{"formula": "CoRuIr2", "sg": "I4/mmm, No. 139", "xc": "r2SCAN", "interband ε2 at 0.5 eV": 86, "interband ε2 at 0.75 eV": 61, "interband ε2 at 1 eV": 58, "interband ε2 at 1.25 eV": 57, "interband ε2 at 1.5 eV": 51, "interband ε2 at 2 eV": 46}
{"formula": "CrIr3", "sg": "Pmmn, No. 59", "xc": "r2SCAN", "N_3d(EF) of Cr in states/(eV·Cr atom)": 1.02, "N_5d(EF) of Ir in states/(eV·Ir atom)": 0.77}
{"formula": "RhPt6Ge", "sg": "Fmmm", "xc": "r2SCAN", "intensity reflection coefficient at 450 nm [%]": 64, "intensity reflection coefficient at 550 nm [%]": 70, "intensity reflection coefficient at 633 nm [%]": 73, "intensity reflection coefficient at 650 nm [%]": 73}
{"formula": "Zr2Nb3Ru", "sg": "P63/mmc", "xc": "r2SCAN", "formation energy per atom [eV atom⁻¹]": -0.2}